Simulation summary

When BuOH adsorbed on amorphous SiO2 with 4.1 F per nm² (molecularly adsorbed at 0.69 per nm²) is calculated with r2SCAN+rVV10 (remark: not checked against measurements; one small patch, and a learned potential made the glass; the surface is metastable, as it has a lower form), the electronic adsorption energy ΔE_ads, exothermic negative is -0.66 eV.